formula	symmetry	system	theory	remark	result
GaIn₂Sb₃	Cc	-	DFT-PBE	-	bulk modulus K 39 GPa
half-Heusler PtYSb	-	(001) in-plane biaxial strain of +2%	DFT-PBE	without LO-TO splitting	top zone-centre optical mode 179 1/cm
PdPt₃Ge₂Si₂	Pm	(001) in-plane biaxial strain of +1%	DFT-PBEsol	-	electronic DOS in a window of about ±0.2 eV centered on the Fermi energy 0.243 states/eV per atom; strain energy 1.912 meV/atom; average in-plane stress (tensile positive) 2.251 GPa
TiAl₂SrO₆	P4/mmm	-	MACE-MPA-0 (machine-learned potential)	-	C44 89.60 GPa; νH 0.261; longitudinal sound velocity vl (polycrystalline) 8.312 km s⁻¹; transverse sound velocity vt of the polycrystalline aggregate 4.724 km s⁻¹; Debye temperature ΘD from the average sound velocity 722.6 K
Sn₂Ge₂P₂IBr	-	nanosheet	DFT-HSE06	-	calculated Eg^dir 1.502 eV
VZrC₂	P4/mmm	(001) in-plane biaxial strain of +1.5%	DFT-PBEsol	-	density of states at the Fermi energy 0.481 states/eV per atom; average electron speed at the Fermi level 3.991 10⁵ m/s; strain energy 8.300 meV/atom; average in-plane stress (tensile positive) 8.350 GPa
Ni₂CoSi₆	I4/mmm	at 4.5 GPa	DFT-PBE	-	electronic DOS in a window of about ±0.2 eV centered on the Fermi energy 0.139 states/eV per atom
WNbSi₄	P2₁/m	(001) in-plane biaxial strain of +2.4%	DFT-PBEsol	-	longest center-to-vertex distance in the W coordination polyhedron 2.718 Å; strain perpendicular to the (001) plane -0.637 %
Ru₅Nb₂Ti₃	P2/m	-0.8% axial strain in the [100] direction	SCAN	-	electronic DOS in a window of about ±0.2 eV centered on the Fermi energy 0.623 states/eV per atom
TaAlSr₂O₆	P4/mmm	(001) in-plane biaxial strain of +0.5%	DFT-r2SCAN	doubtful	hole eff. mass (directional harmonic avg.) 1.388 mₑ
NaCl-type LaAs	-	at 2 GPa	DFT-PBE	without LO-TO splitting	top zone-centre optical mode 130 1/cm
GaBP₂	P4̄m2	(001) in-plane biaxial strain of -3%	DFT-PBEsol	-	lattice parameter along the a axis 3.368 Å; c lattice constant 5.231 Å; density 3.987 g/cm³; mean distance to the closest neighbouring atom 2.071 Å; min. B–1NN distance 2.003 Å; longest center-to-vertex distance in the B coordination polyhedron 2.003 Å